First-principles data

- CdIn2SnAs2P2 (Fmm2): TASK hole mass (harmonic mean over directions) 0.185 m_e
- H2 Hf1 Se1 (R-3m, #166): r2SCAN+D3(BJ) hole mass (harmonic mean over directions) 0.586 m_e
- ZrPtSSe3 (Pm), sheet, 2 layers: rVV10 hole mass (harmonic mean over directions) 0.658 m_e
- Cl2 Pt1 Te1 (P-1, #2), nanosheet, 2 layers: rVV10 (remark: doubtful) hole mass (harmonic mean over directions) 2.055 m_e
- As2 Be1 K2 Rb2 (R-3m, #166): mBEEF (remark: doubtful) hole mass (harmonic mean over directions) 2.078 m_e
- Pb3 S1 Se2 (Cmcm, #63): mBJ hole mass (harmonic mean over directions) 0.141 m_e
- ordered Hf0.75Zr0.25O2 (Pm, #6): DFT-r2SCAN hole mass (harmonic mean over directions) 1.091 m_e, median energy of the optical transitions 9.180 eV, energy of mixing from HfO2 and ZrO2 in the Pnma structure 0.828 meV/atom
- Ba1 Br4 Mg2 S4 Sr3 (Amm2, #38): DFT-PBEsol (remark: doubtful) hole mass (harmonic mean over directions) 0.746 m_e
- As2 Ca1 Sr1 Zn1 (Cmc21, #36): r2SCAN+D4 hole mass (harmonic mean over directions) 0.282 m_e
- F6 Ge1 Li1 Rb1 (P312, #149): r2SCAN+D3(BJ) (remark: doubtful) hole mass (harmonic mean over directions) 7.726 m_e
- La2 Mg1 O6 Si1 (I4/m, #87): DFT-r2SCAN hole mass (harmonic mean over directions) 1.518 m_e
- BiSeI (bismuth selenide iodide) (P21/m, #11), nanosheet, 1 layer: r2SCAN+D3(BJ) hole mass (harmonic mean over directions) 0.901 m_e
- Al4 Se2 Si1 Sn1 (I-4, #82): WC hole mass (harmonic mean over directions) 0.486 m_e, shear modulus (Hill average) 26.70 GPa, Young's modulus (Hill average) 69.12 GPa, highest zone-centre vibration of the computed cell 433.4 cm⁻¹, Poisson's ratio (Hill average) 0.295, longitudinal speed of sound in a polycrystal 5.217 km/s
- Hf1 S3 Se3 Sn2 (R3, #146): rVV10 (remark: doubtful: two programs disagree under rVV10) hole mass (harmonic mean over directions) 3.402 m_e
- Br1 H3 O1 (R3m, #160): DFT (LDA) hole mass (harmonic mean over directions) 1.373 m_e
- Ge3 Se1 Sn2 Te4 (R3m, #160): DFT-PBEsol (remark: doubtful: the gap is so narrow that the bands may be inverted) hole mass (harmonic mean over directions) 0.226 m_e